DFT results

Within PBEsol, BaSrZr2O6 (I-42m) is found to have an E$_{form}$ of -3.38 eV/atom.

Within BLYP, an atomically thin sheet of ordered FeS$_{0.5}$Te$_{0.5}$ (+4.8% uniaxial strain in its plane, at right angles to a shortest lattice vector) (remark: doubtful) is found to have an elastic strain energy of 33.95 meV/atom and a uniaxial membrane stress (negative in compression) of 3.492 N/m.

Ge3Si3N8 (Imm2) (-3% uniaxial strain along [100]) was studied in HSE06@PBE, where its calculated energy gap equals 3.46 eV.

LiAlO$_{2}$ (P6$_{3}$/mmc, no. 194) (on the lattice of LiGaO2) was studied in HSE06, where its calculated minimum vertical band gap equals 5.172 eV.

CuZn2O3 (Cm) was studied in PBEsol, where its magnetization M equals 0.05 μB/atom.

FeCo$_{3}$Te$_{8}$ (R$\bar{3}$, no. 148) was studied in PBE, where its calculated energy gap equals 0.00 eV.

Within rev-vdW-DF2, ordered HgSiS$_{1.5}$Te$_{1.5}$ (C2/m, no. 12) (remark: doubtful) is found to have a mean density of states in a window of roughly ±0.2 eV centred on E$_{F}$ of 0.347 states/eV per atom.

Within HSE06@PBE, AgLiCl$_{2}$ (R$\bar{3}$m, no. 166) (-1% uniaxial strain along [0001]) is found to have a calculated minimum vertical band gap of 4.593 eV.

Within PET-MAD-S 1.6+D3(BJ) (machine-learned potential), ordered GaTe$_{0.25}$Se$_{0.25}$S$_{0.5}$ (P3m1, no. 156) is found to have an elastic stiffness c44 of 10.88 GPa.

Within r²SCAN, NbWMo$_{2}$Ge$_{8}$ (Pmmm, no. 47) (+2% uniaxial strain along [100], other dimensions held) is found to have a mean density of states in a window of roughly ±0.4 eV centred on E$_{F}$ of 0.262 states/eV per atom.

Within PBEsol, BaCuInH$_{6}$ (F$\bar{4}$3m, no. 216) is found to have an E$_{form}$ of -0.09 eV/atom.

Within WC, MoTiN2 (P4/mmm) (on the lattice of ZrTiN2) is found to have a calculated energy gap of 0.00 eV.

CuAuSb (P4/nmm, no. 129) was studied in LDA, where its E$_{form}$ equals 0.16 eV/atom.

ordered Mg$_{0.75}$Zn$_{0.25}$O (P4/mmm, no. 123) was studied in HSE06, where its calculated minimum vertical band gap equals 4.987 eV.

BaCuGaP2 (I-4m2) (+1% uniaxial strain along [100]) was studied in r2SCAN+D3(BJ) (remark: doubtful), where its mean density of states in a window of roughly ±0.2 eV centred on E$_{F}$ equals 0.072 states/eV per atom.

Within LAK, Ti$_{3}$VO$_{8}$ (C2/m, no. 12) (+1.5% biaxial strain in the (100) plane) is found to have a magnetization M of 0.08 μB/atom.

Within RPBE, HfZrN2 (P4/mmm) is found to have an E$_{form}$ of -1.55 eV/atom.

Within HSEsol, a sheet of InGaS2 (on the lattice of InGaSe2) is found to have a calculated energy gap of 2.10 eV.

Within r²SCAN, bixbyite In2O3 (Ia-3) (-3% biaxial strain in the (001) plane, other dimensions held) is found to have an elastic strain energy of 30.74 meV/atom and an average in-plane stress (tensile positive) of -12.87 GPa.

Ru3NiGeSi3 (Pm) was studied in PET-OMat-S (machine-learned potential) (remark: without LO-TO splitting), where its top zone-centre optical mode equals 428 cm^-1.

Within PBEsol, AuAgAl$_{4}$ (Cccm, no. 66) (on the lattice of AuCuAl4) is found to have a mean nearest-neighbor separation of 2.563 Å and an average distance from the Ag site to its 10 nearest neighbors of 2.636 Å.

Within PBE, ScAlO$_{3}$ perovskite (Pnma, no. 62) is found to have a first-shell Al bond distance (max.) of 1.938 Å.

Within PBEsol, CsBaI$_{3}$ (Pnma, no. 62) (-2.25% uniaxial strain along [001]) is found to have a hole conductivity effective mass (directional harmonic mean) of 0.978 m_0, an elastic strain energy of 0.492 meV/atom and an applied uniaxial stress (σ > 0 for tension) of -0.128 GPa.

Within r²SCAN, ScPb2TaS6 (Fm-3m) is found to have a volume of 23.3 Å3/atom.

Within SCAN, MgRh (Pm-3m) (on the lattice of MgAg) (remark: doubtful) is found to have a mean density of states in a window of roughly ±0.2 eV centred on E$_{F}$ of 0.615 states/eV per atom.

Within PET-MAD-S 1.6 (machine-learned potential), ordered In$_{0.75}$Al$_{0.25}$Sb$_{0.75}$As$_{0.25}$ (R3m, no. 160) is found to have an elastic stiffness c44 of 19.61 GPa, a Poisson's ratio (Voigt–Reuss–Hill average) of 0.299, an empirical Vickers hardness estimate of 3.356 GPa, an isotropic aggregate V$_{P}$ of 3.822 km s⁻¹, a polycrystalline shear wave velocity of 2.047 km s⁻¹ and a Debye characteristic temperature from elastic data of 214.9 K.

Within PBEsol, LiCo$_{2}$GaO$_{4}$ (C2/m, no. 12) is found to have a length of lattice vector a of 10.99 Å, a unit-cell edge length b of 2.827 Å, a lattice constant c of 5.057 Å, a theoretical density of 5.700 g cm⁻³, a mean nearest-neighbor separation of 1.931 Å and a lattice angle β of the conventional cell of 106.6 degrees.

ordered Ta$_{0.5}$Nb$_{0.5}$P (C2, no. 5) (C2 order) was studied in TPSS (remark: doubtful: it includes the strain energy of another functional's geometry), where its E$_{rel}$ (reference: Pc ordering, 38% unlike pairs) equals -0.086 meV/atom.

Within rev-vdW-DF2, ZnO (P4/mmm) (remark: doubtful) is found to have a lattice constant c of 3.571 Å.

Within revPBE, BiAlO$_{3}$ (R3m, no. 160) (-1.2% biaxial strain in the (0001) plane) is found to have a calculated energy gap of 2.69 eV.

Within PBE, AuBi$_{2}$ (Fm$\bar{3}$m, no. 225) is found to have an elastic stiffness c44 of 3.19 GPa, a Poisson's ratio (Voigt–Reuss–Hill average) of 0.451, an isotropic aggregate V$_{P}$ of 2.523 km s⁻¹, a polycrystalline shear wave velocity of 0.752 km s⁻¹ and a Debye characteristic temperature from elastic data of 82.51 K.

Within AM05, tetragonal rutile SnO$_{2}$ is found to have a min. optical phonon freq. at Γ (imag. as negative) of 107.8 cm^-1.